| compound | space group | system | functional | remark | result |
|---|---|---|---|---|---|
| triclinic LiSn2Cl5 | No. 1 | - | LDA | doubtful | hole mass (harmonic mean over directions) 1.009 m_e |
| tetragonal Hf3Mn2Ag | No. 123 | - | HSEsol | - | calculated band gap 0.00 eV |
| tetragonal La2AsPO8 | No. 82 | +2% strain along [100], no Poisson relaxation | PBEsol | - | energy relative to the unstrained cell 3.147 meV/atom; uniaxial stress, positive in tension 4.057 GPa |
| SiN2 | Pa-3 | - | r2SCAN | - | mean electron effective mass 0.64 m_e |